Simulation summary

Crystal & Symmetry & Functional & Shear modulus G [GPa] & Young's modulus (Y) [GPa] \\
\hline
Ba$_3$CrO$_6$ & Cmc2$_1$ & DFT (r2SCAN) & 16 & 41 \\